At the HSE06 level, the (110) Ba4P2O surface in Cmce, no. 64 (13.0 Å film) shows a surface energy of 0.55 J/m².
At the HISS level, Sr5LuO12 in Cm, no. 8 (close pair) shows a calculated widest gap near the Fermi level of 5.051 eV and a calculated gap between filled and empty levels of 5.051 eV.
At the TASK level, the (100) Rb2UO4 surface in I4/mmm, no. 139 (8.7 Å film) shows an electron affinity of 1.56 eV.
At the SevenNet-l3i5 (machine-learned potential) level, HfZrMo2Si2 in Pmn21 shows a bulk modulus of 160 GPa.